Calculations on La4Ni2Al5 in P2/m with r2SCAN yield a shear modulus of 17.4 GPa, a Young's modulus of 47.6 GPa, a Poisson ratio of 0.36, a density of 5.13 g/cm³, a hydrostatic bulk modulus of 56.6 GPa and a universal anisotropy index of 3.8.
With r2SCAN, we obtain for Ba2CuAs2O8 in C2/m a shear modulus of 21.9 GPa, a Young's modulus of 58.4 GPa, a Poisson ratio of 0.33, a density of 4.56 g/cm³, a hydrostatic bulk modulus of 56.5 GPa and a universal anisotropy index of 2.0.